Computed values

Compound	Space group	System	Method	Remark	E_surf [J/m²]	measured
Co6GaMn5 (001)	Immm	-	DFT (r2SCAN)	-	2.19	-
AsCuGeS (010)	Cc	-	DFT (r2SCAN)	-	0.47	-
Ge6Rh7Sc4 (110)	Im-3m	-	DFT (r2SCAN)	-	1.84	-
CaGdZn4	Imm2	(011) surface	DFT (r2SCAN)	-	0.86	-
monoclinic AgS2Sb (111)	C2/c	-	r2SCAN+rVV10	-	0.44	-
As7In8P (331)	F-43m	-	r2SCAN+rVV10	-	0.87	-
CuSb3Ti2 (001)	P-4m2	-	DFT (r2SCAN)	-	0.68	-
Ca2Rh3Si5 (111)	C2/c	-	DFT (r2SCAN)	-	1.30	-
BiRbS4Si (100)	P2_1/c	-	DFT (r2SCAN)	perhaps lowered by a distortion	0.22	-
Cu2O7Sr4 (101)	P2_1/c	-	DFT (r2SCAN)	-	0.91	-
LiSnTe2 (24-1)	C2/c	-	r2SCAN+rVV10	-	0.37	-
HgSeTl (301)	P2_1/c	-	DFT (r2SCAN)	perhaps lowered by a distortion	0.15	-
Ca3Ga2Ge3 (100)	Pnma	-	DFT (r2SCAN)	-	0.71	-
HfNdO6Sb (2-1-12)	P312	-	DFT (r2SCAN)	-	1.19	-
N40PtSi29 (010)	P1	-	DFT (r2SCAN)	may be polar	2.39	-
Ti (100)	Pm-3n	-	DFT (r2SCAN)	-	1.66	Ti (P63/mmc): mean surface energy = 1.7 J/m²